DFT results

compound & space group & functional & result \\
\hline
α-OsP$_4$ & P2$_1$/c, monoclinic & r²SCAN & ε$_∞$ 15.07; frequency of the softest optical mode at the Brillouin-zone center 141 cm^-1; top of the phonon spectrum at Γ with the LO–TO correction applied 532 cm^-1; dielectric factor 1/ε∞ − 1/ε0 in the Fröhlich coupling 0.0154 \\
NaMgF3 & Pm-3m & r²SCAN & ε$_∞$ 1.87; minimum optical vibrational frequency -47 cm^-1; top of the phonon spectrum at Γ with the LO–TO correction applied 647 cm^-1 \\